DFT results

1. Sc$_4$Pd$_2$Al(0001) surface in R$\bar{3}$m, 7.3 Å film: PET-OMat-S (machine-learned potential) surface energy γ 0.85 J/m²
2. lead metastannate (PbSnO$_3$) in R$\bar{3}$, (11$\bar{2}$0) slab, 10.9 Å film: DFT-PBEsol surface energy γ 0.70 J/m²
3. MgLaYAl in F-43m, (110) surface, 5.3 Å film: DFT-PBEsol surface energy γ 1.07 J/m²
4. Y$_6$MnAs$_2$(10$\bar{1}$0) surface in P$\bar{6}$2m, 20.2 Å film: DFT (LDA) (remark: doubtful: it includes the strain energy of another functional's geometry) surface energy γ 0.99 J/m²
5. Pt$_3$AgCu$_8$(0 0 1) surface in C2/m, 6.4 Å film: hybrid DFT (HSE06) (remark: doubtful: it includes the strain energy of another functional's geometry) surface energy γ 1.45 J/m²
6. SrMg$_4$Ga$_2$(1 0 0) surface in Cmmm, 11.3 Å film: PET-OMAD-S (machine-learned potential) surface energy γ 0.80 J/m²
7. NaYTl2Cl6 in R-3, (11-20) surface, 11.3 Å film: PET-OMat-S (machine-learned potential) surface energy γ 0.21 J/m²
8. lanthanum niobate (LaNbO$_4$) in P2/c, (0 1 0) slab, 11.3 Å film: DFT-PBEsol surface energy γ 1.13 J/m²
9. Ga$_3$AlSeTe$_5$(0 1 0) surface in Cm, 6.2 Å film: GAM (remark: doubtful: it includes the strain energy of another functional's geometry) surface energy γ 0.22 J/m²
10. Fe2Ni5 in C2/c, (110) surface, 8.0 Å film: MACE-MPA-0 (machine-learned potential) surface energy γ 2.41 J/m²
11. Y2Se3 in R-3c, (0001) surface, 9.6 Å film: hybrid DFT (HSE06) surface energy γ 0.17 J/m²
12. Cs$_3$Rb$_2$I$_5$(1 0 0) surface in C2/m, 15.3 Å film: HISS (remark: doubtful: it includes the strain energy of another functional's geometry) surface energy γ 0.21 J/m²